DFT results

* TiNbSbO6(0 1 -1) (P-1, triclinic), terminated by O (out of NbO), with O, O, Nb (out of NbO) and Sb beneath: DFT-r2SCAN outward shift δz of outer O atoms with respect to mid-slab 0.02 angstrom
* 6H-Ba3Cr2MoO9(11-20), terminated by 2 O, with O beneath: r2SCAN+U outward shift δz of outer O atoms with respect to mid-slab -0.20 angstrom
* Sm2BiO2(0 0 1) (I4/mmm, tetragonal), terminated by half a plane of Bi, with Sm beneath: DFT-r2SCAN outward shift δz of outer Bi atoms with respect to mid-slab -0.08 angstrom
* CrV3Se6(3 0 -2) (P-1, triclinic), CrV3Se6-terminated, with CrV3Se6 beneath: DFT-r2SCAN outward shift δz of outer Cr atoms with respect to mid-slab -0.33 angstrom
* PbZr3O7(0 0 1) (P2_1/m, monoclinic), O-terminated, with O and Zr beneath: DFT-r2SCAN outward shift δz of outer O atoms with respect to mid-slab -0.39 angstrom
* Ca2Ni7 (R-3m), (0001) surface, ending in half a plane of Ni over Ca: DFT-r2SCAN outward shift δz of outer Ni atoms with respect to mid-slab -0.24 angstrom
* Mg2AsN3 (Cmc21), (110) surface, ending in N over MgAsN: DFT-r2SCAN outward shift δz of outer N atoms with respect to mid-slab -0.07 angstrom
* V8Mn(1 1 0) (I4/mmm, tetragonal), terminated by 3 V, with V2Mn beneath: DFT-r2SCAN outward shift δz of outer V atoms with respect to mid-slab -0.04 angstrom
* Zn2(BO3)(OH) (P2_1, monoclinic), (1 0 -1) surface, OH-terminated, with Zn beneath: DFT-r2SCAN outward shift δz of outer H atoms with respect to mid-slab -0.07 angstrom, outward shift δz of outer O atoms with respect to mid-slab -0.97 angstrom
* Cs2Li3GaO4(0 1 1) (Ibam, orthorhombic), Li-terminated, with O beneath: DFT-r2SCAN outward shift δz of outer Li atoms with respect to mid-slab -0.18 angstrom
* VCo2Ni(10-11) (R-3m, rhombohedral), terminated by half a plane of Ni, with 2 Co beneath: DFT-r2SCAN outward shift δz of outer Ni atoms with respect to mid-slab -0.10 angstrom
* LiCaMgSiN3 (C2/m), (11-2) surface, ending in Li over MgSiN: DFT-r2SCAN outward shift δz of outer Li atoms with respect to mid-slab -0.09 angstrom
* La2ZnO4(0 1 0) (C2/m, monoclinic), La2ZnO4-terminated, with La2ZnO4 beneath: DFT-r2SCAN outward shift δz of outer Zn atoms with respect to mid-slab -0.16 angstrom, outward shift δz of outer La atoms with respect to mid-slab -0.12 angstrom
* Co5Ir(0 0 1) (C2/m, monoclinic), terminated by half a plane of Ir, with Co beneath: DFT-r2SCAN outward shift δz of outer Ir atoms with respect to mid-slab -0.20 angstrom
* NaFeF3(0 1 1) (Cmcm, orthorhombic), F-terminated, with F and F beneath: r2SCAN+U outward shift δz of outer F atoms with respect to mid-slab -0.12 angstrom
* Ag2S(0 1 0) (Cmcm, orthorhombic), S-terminated, with Ag beneath: DFT-r2SCAN outward shift δz of outer S atoms with respect to mid-slab 0.05 angstrom
* Li3AlH6 (R-3), (01-12) surface, ending in LiH2 over Li: DFT-r2SCAN outward shift δz of outer H atoms with respect to mid-slab -0.04 angstrom, outward shift δz of outer Li atoms with respect to mid-slab -0.35 angstrom
* SrBe13 (Fm-3c), (100) surface, ending in half a plane of Sr over 2 Be: DFT-r2SCAN outward shift δz of outer Sr atoms with respect to mid-slab 0.20 angstrom
* TaBO4(1 1 2) (I4_1/amd, tetragonal), O-terminated, with O and TaB beneath: DFT-r2SCAN outward shift δz of outer O atoms with respect to mid-slab -0.03 angstrom
* Cu2As(0 0 1) (P4/nmm, tetragonal), Cu-terminated, with As beneath: DFT-r2SCAN outward shift δz of outer Cu atoms with respect to mid-slab -0.08 angstrom
* huanghoite-(Ce) (BaCe(CO3)2F), (0001) surface, terminated by half a plane of Ba, with F beneath: r2SCAN+U outward shift δz of outer Ba atoms with respect to mid-slab -0.29 angstrom
* BaPr2ZnO5(1 0 2) (I4/mcm, tetragonal), Pr-terminated, with O beneath: DFT-r2SCAN outward shift δz of outer Pr atoms with respect to mid-slab -0.16 angstrom
* LaScRh2Ga2 (P-3m1), (10-10) surface, ending in half a plane of LaSc over RhGa: DFT-r2SCAN outward shift δz of outer Sc atoms with respect to mid-slab -0.22 angstrom, outward shift δz of outer La atoms with respect to mid-slab -0.46 angstrom
* LiMg(NH3)2(BH4)3(10-10) (P6_3/m, hexagonal), terminated by 2 H, with H beneath: DFT-r2SCAN outward shift δz of outer H atoms with respect to mid-slab 0.16 angstrom
* ordered Hf0.5Ti0.5O2(1 0 1) (I4_1/a, tetragonal), O-terminated, with Hf beneath: DFT-r2SCAN outward shift δz of outer O atoms with respect to mid-slab 0.05 angstrom
* ordered Cd0.5Zn0.5S(1 1 2) (P-4m2, tetragonal), S-terminated, with CdZn beneath: DFT-r2SCAN outward shift δz of outer S atoms with respect to mid-slab 0.11 angstrom
* ZrVF6(1 0 0) (Fm-3m, cubic), terminated by half a plane of F, with ZrVF4, 2 F and ZrVF4 beneath: r2SCAN+U outward shift δz of outer F atoms with respect to mid-slab -0.02 angstrom
* monoclinic CsHSO4(0 1 0), H-terminated, with half a plane of O, O and CsS beneath: DFT-r2SCAN outward shift δz of outer H atoms with respect to mid-slab 0.18 angstrom
* norsethite BaMg(CO3)2(01-12) (R-3m, rhombohedral), O-terminated, with C, 2 O and BaMg beneath: DFT-r2SCAN outward shift δz of outer O atoms with respect to mid-slab -1.46 angstrom
* ordered Zr0.5Ti0.5N(1 1 0) (P4/mmm, tetragonal), ZrTiN2-terminated, with ZrTiN2 beneath: DFT-r2SCAN outward shift δz of outer Zr atoms with respect to mid-slab -0.06 angstrom, outward shift δz of outer Ti atoms with respect to mid-slab -0.24 angstrom
* Mg4VN4(0 1 0) (P-1, triclinic), Mg-terminated, with Mg and 2 N beneath: DFT-r2SCAN outward shift δz of outer Mg atoms with respect to mid-slab 0.00 angstrom
* LiZn(CO3)(OH) (Pmn21), (100) surface, ending in LiZn(CO3)(OH) over LiZn(CO3)(OH): DFT-r2SCAN outward shift δz of outer Li atoms with respect to mid-slab -0.10 angstrom, outward shift δz of outer Zn atoms with respect to mid-slab -0.24 angstrom, outward shift δz of outer H atoms with respect to mid-slab 0.21 angstrom, outward shift δz of outer C atoms with respect to mid-slab 0.16 angstrom